r2SCAN+rVV10 gives thallium bismuth protactinium selenide (Tl3Bi3PaSe8) (R-3m) a spacing between the uppermost valence band and the next one of like spin of 0.97 eV. r2SCAN+U predicts that strontium manganese oxide (SrMn6O12) (C2/m) has a spacing between the uppermost valence band and the next one of like spin of 0.18 eV. r²SCAN predicts that lithium ytterbium fluoride (LiYb2F7) (Cmm2) has a spacing between the uppermost valence band and the next one of like spin of 0.02 eV. r²SCAN gives perovskite CoMgH3 a spacing between the uppermost valence band and the next one of like spin of 0.00 eV. r2SCAN+U gives aluminum chromium molybdenum oxide (AlCrMoO6) (P4_2nm) a spacing between the uppermost valence band and the next one of like spin of 0.51 eV. r²SCAN predicts that potassium beryllium vanadium selenide (KBeVSe3) (Cmcm) has a spacing between the uppermost valence band and the next one of like spin of 0.09 eV. r2SCAN+U gives tantalum tungsten oxide (TaWO5) (C2/c) a spacing between the uppermost valence band and the next one of like spin of 0.00 eV. r2SCAN+rVV10 predicts that KCmS2 (R-3m) has a spacing between the uppermost valence band and the next one of like spin of 0.01 eV.